Rb2CmCl5 in Pnma by r²SCAN+rVV10 => formation energy -2.52 eV per atom
PbSn2I6 in No. 166 by r²SCAN+rVV10 => formation energy -0.59 eV per atom
Sc2Mo4Co3C3 in No. 15 by r²SCAN => formation energy -0.22 eV per atom
Ta2PdS5 in No. 12 by r²SCAN => formation energy -1.02 eV per atom
Bi4V2O11 in No. 1 by r²SCAN => formation energy -1.89 eV per atom
V4WRh5 in No. 47 by r²SCAN => formation energy -0.34 eV per atom
U2Fe12P7 in P-6 by r²SCAN => formation energy -0.49 eV per atom
Ti2Pd9Bi in No. 123 by r²SCAN => formation energy -0.51 eV per atom
Cs3Bi2NpSe6 in No. 12 by r²SCAN+rVV10 => formation energy -1.22 eV per atom
Y12Co6Cu in No. 204 by r²SCAN => formation energy -0.04 eV per atom
AgTcF5 in No. 15 by r²SCAN => formation energy -2.08 eV per atom
VFe2Pd8 in No. 12 by r²SCAN => formation energy -0.19 eV per atom
In12GaBi3 in P4/mmm by r²SCAN => formation energy 0.05 eV per atom
La5Pd2Au5 in C2/m by r²SCAN => formation energy -0.88 eV per atom
Tl3Pu2SbSe6 in C2/m by r²SCAN+rVV10 => formation energy -1.05 eV per atom
Sr5Cr3F19 in P1 by r²SCAN+U => formation energy -3.69 eV per atom
La4Y3ScSe8 in No. 166 by r²SCAN+rVV10 => formation energy -2.12 eV per atom
C13H16O5 in No. 5 by r²SCAN+rVV10 => formation energy -0.30 eV per atom
Sc3IBr7 in Cm by r²SCAN+rVV10 => formation energy -1.83 eV per atom
BaIrGa2 in Cmcm by r²SCAN => formation energy -0.59 eV per atom
Fr2TaSCl5 in No. 107 by r²SCAN+rVV10 => formation energy -1.94 eV per atom
RbCoNp2S4 in No. 63 by r²SCAN => formation energy -1.70 eV per atom
Ce5B2N6 in No. 12 by r²SCAN => formation energy -1.60 eV per atom
TlTm2CuS4 in No. 63 by r²SCAN => formation energy -1.69 eV per atom
YHIBr in No. 160 by r²SCAN+rVV10 => formation energy -1.57 eV per atom
HfTiRh4Zn2 in No. 123 by r²SCAN => formation energy -0.87 eV per atom
Ti2Ta4Nb5 in P-1 by r²SCAN => formation energy 0.02 eV per atom
Sc4Ni2RhGa in R-3m by r²SCAN => formation energy -0.66 eV per atom
HfTiNi2Cu2Al2 in P-4m2 by r²SCAN => formation energy -0.50 eV per atom
YZn2Ga in No. 38 by r²SCAN => formation energy -0.49 eV per atom
CrNi4Ru in C2/m by r²SCAN => formation energy 0.06 eV per atom
MgAuZn2 in No. 119 by r²SCAN => formation energy -0.26 eV per atom